{"formula": "indium aluminum arsenide (In2AlAs3)", "sg": "#156", "xc": "HSE06", "theoretical bandgap [eV]": 0.66}
{"formula": "RuAl2", "sg": "I4/mmm", "case": "-1.5% uniaxial strain along [100], other dimensions held", "xc": "PBE", "lowest Γ-point phonon frequency excluding acoustic modes (imaginary reported as negative) [cm^-1]": 251.3}
{"formula": "manganese chloride (MnCl2)", "sg": "#12", "case": "under +1.5% shear between [100] and [010]", "xc": "rev-vdW-DF2", "magnetic moment [μB/atom]": 0.00}
{"formula": "SrAl4", "sg": "I4/mmm", "case": "-3% uniaxial strain along [001]", "xc": "PET-MAD-S 1.6 (machine-learned potential)", "lowest Γ-point phonon frequency excluding acoustic modes (imaginary reported as negative) [cm^-1]": 80.24}
{"formula": "HfPtS4", "sg": "P2/m", "case": "+0.75% biaxial strain in the (100) plane", "xc": "r²SCAN+D3(BJ)", "maximum first-shell bond length around hafnium [Å]": 2.537, "perpendicular strain ε_⊥ along the (100) normal [%]": -0.649}
{"formula": "gallium aluminum oxide (GaAlO3)", "sg": "#148", "case": "R-3 ordering, 62% unlike pairs", "xc": "PBEsol", "calculated density [g/cc]": 5.248, "average nearest-neighbour interatomic distance [Å]": 1.898, "a [Å]": 4.892, "unit-cell edge length c [Å]": 26.51}
{"formula": "Pb2ZrTiO6", "sg": "Pmm2", "xc": "PBE", "remark": "doubtful", "m_e* [m0]": 1.15}
{"formula": "Na4TiP2O9", "sg": "Cmme", "case": "+2% uniaxial strain along [001], other dimensions held", "xc": "PBEsol", "remark": "without LO-TO splitting", "ω_max(Γ) [cm^-1]": 1144}
{"formula": "gadolinium copper indium oxide (GdCuInO4)", "sg": "#107", "case": "at a pressure of 2 GPa", "xc": "PBEsol", "theoretical bandgap [eV]": 0.00}
{"formula": "RuCo3Si8", "sg": "Cmmm", "xc": "PBEsol", "remark": "doubtful: it includes the strain energy of another functional's geometry", "ΔE_f [eV atom⁻¹]": -0.49}
{"formula": "W-Mo-Co compound W3Mo3Co7", "sg": "#160", "xc": "PBE", "density of states within about 0.4 eV of the Fermi energy [states/eV per atom]": 1.115, "near-E_F spin polarization [%]": -5.42, "maximum local spin moment [Bohr magnetons]": 0.930}
{"formula": "CdHgZn2S4", "sg": "P1", "case": "P1 order with 58% unlike pairs", "xc": "PBEsol", "ΔE_f [eV atom⁻¹]": -0.59}